Simulation summary

Formula	Symmetry	Case	Functional	Minimum S–O interatomic distance in charge state +6 [Å]	off-center distance of the S dopant, charge state +6 [Å]
HfZrO4	P21	S on O's site, an ordered alloy, on the 2a site with 2 Zr + 1 Hf + 1 O neighbours at a mean 2.21 Å	HSE06 hybrid DFT	1.55	1.41